Computed values

HfWZn4 (space group F-43m), neutral W vacancy, 24-atom cell, from the pure elements
functional: r2SCAN
formation energy E_f: 1.22 eV

VRe2O8 (space group P-3m1)
functional: r2SCAN+rVV10
ΔHf: -1.87 eV atom⁻¹

NdNi2Ge2 (space group I4/mmm)
functional: PET-OMat-S (machine-learned potential)
volume per atom: 16.9 Å^3/atom

Co2Ag3Cu3 (space group R-3m)
functional: PET-OMat-S (machine-learned potential)
bulk modulus K: 125 GPa

boron monoselenide (BSe) (space group P-3m1), free-standing 2D crystal, 2L
functional: HSE06+D3
remark: doubtful: the cell may not be fully relaxed
E_vac − E_VBM: 5.78 eV

W2Pt3Pd (space group Pmm2), (110) surface, 4.5 Å film
functional: HSE06
E_vac − EF: 5.11 eV

V3MnGa2C2 (space group P3m1), Ti substituting for Mn, 1 in 4
functional: r2SCAN+rVV10
remark: doubtful
net magnetic moment of the simulation cell (spin only): 8.31 Bohr magnetons

V10Si6C (space group P-31m), neutral C-on-Si antisite, 34-atom cell, from the pure elements
functional: PBEsol
formation energy E_f: 2.17 eV

MgZn2SSe2 (space group Imm2), As substituting for Se (next to 4 Zn), 1 in 10
functional: SCAN+rVV10
net magnetic moment of the simulation cell (spin only): 1 Bohr magnetons
maximum local spin moment: 0.237 Bohr magnetons

Al2BAs3 (space group Imm2)
functional: GW (G0W0 from r2SCAN)
calculated Eg (direct): 1.838 eV

Yb2Pd3Ir (space group R-3m)
functional: r2SCAN-L
remark: doubtful: the cell and its end members may not have kept one structure
alloy formation enthalpy from the Fd-3m parent compounds YbIr2 and YbPd2: 39.32 meV atom⁻¹

LaIr2SnSb (space group P4/nmm)
functional: LDA
density of states within about 0.2 eV of the Fermi energy: 0.646 states/eV per atom

stannite copper cadmium tin sulfide (space group I-42m), Te replacing Cu, 1 in every 8 substituted
functional: PBEsol
remark: doubtful
net magnetic moment of the simulation cell (spin only): 0.396 Bohr magnetons
maximum local spin moment: 0.081 Bohr magnetons

Pd6B (space group C2/c), neutral B vacancy, 42-atom cell, B-rich
functional: PBEsol
remark: doubtful
formation energy E_f: 1.60 eV

hP12-tungsten diboride, Co replacing W, 1 in every 16 substituted
functional: HSE12s
density of states within about 0.4 eV of the Fermi energy: 0.221 states/eV per atom

Mg3RhGa2 (space group Immm)
functional: PBEsol
volume per atom: 17.7 Å^3/atom